{"compound": "freestanding (-111)-oriented monoclinic HfO2 (P21/c) thin film with a thickness of 6 cation layers", "system": "unpassivated, 44 Å² cell containing 2 La_Hf and 1 oxygen vacancy, dopants in the second cation layer from the surface", "method": "r2SCAN+rVV10", "remark": "this method missed its lab check", "La segregation energy with respect to the middle of the slab (negative values favour segregation) [eV per La]": -0.259}
{"compound": "freestanding (-111)-oriented monoclinic ZrO2 (P21/c) thin film with a thickness of 6 cation layers", "system": "bare, doped with 1 La for Zr and 1 interstitial H per 44 Å² cell, dopants in the second cation layer", "method": "one-shot HSE06 on r2SCAN+rVV10 orbitals and geometries", "remark": "the same calculation in r2SCAN+rVV10 missed its lab check", "La segregation energy with respect to the middle of the slab (negative values favour segregation) [eV per La]": -0.104}